Formula  Space group  System  Functional  Remark  Result  experiment
Sc₄SnTe₄  #12  -  r2SCAN+rVV10  -  shear modulus 31 GPa; Young's modulus 77 GPa  -
scheelite-type SrMoO4  I41/a  -  r2SCAN+U  -  shear modulus 36 GPa; Young's modulus 92 GPa  shear modulus 33 GPa, Young's modulus 87 GPa
La₅Ir₂O₁₂  #12  -  DFT-r2SCAN  -  largest atomic moment 0.60 μB; magnetisation 0.00 T; lead of parallel spins over the best other order -31 meV per magnetic atom  -
Mg₃MoO₆  #148  -  an optimally tuned hybrid with spin-orbit coupling  -  computed band gap 4.4 eV  -
TiVGaC  #186  neutral gallium-site vacancy  DFT-r2SCAN  -  change of the net moment by a vacancy 0.80 μB  -
VZn₂Al  #123  (001) surface plane  DFT-r2SCAN  -  surface energy 1.8 J/m2  -
BaSnAs2  I4/mcm  -  r2SCAN+rVV10  -  net moment 0.0 μB/atom  -
CdZn2Se3  Cc  -  DFT-HSE06  -  computed least direct gap 2.02 eV  -
Mn3Ga4  P4/mmm  -  DFT-r2SCAN  -  bulk modulus 80 GPa  -
Nb₂Be₃Al  #194  -  DFT-r2SCAN  -  net moment 0.0 μB/atom  -
ScTi₅N₄  #12  -  DFT-r2SCAN  -  density 4.85 g/cm³; energy above competing phases 67 meV/atom; cohesive energy 6.30 eV/atom; states at Fermi level 0.40 per eV per atom  -
PdCu7  Fm-3m  -  DFT-r2SCAN  -  elongation of the equilibrium shape 1; flatness of the equilibrium shape 1; mean surface energy of the equilibrium shape 1.63 J/m²; formation energy of a 5 nm particle 0.110 eV per atom; sphericity of the equilibrium shape 0.94; share of the equilibrium shape on {100} 22.3 %  -
Zr3N4  Pnma  interstitial Cu  DFT-r2SCAN  may include the filling of a band  binding energy of one added Cu atom -2.58 eV  -
SrCd₂As₂  #164  -  r2SCAN+rVV10  -  energy of formation -0.8 eV/atom  -
Ba3Au4Ga4  Immm  (103) surface  DFT-r2SCAN  -  surface energy 0.7 J/m2  -
Ba₂MnO₄  #139  -  DFT-r2SCAN  -  volume 15 Å³/atom  -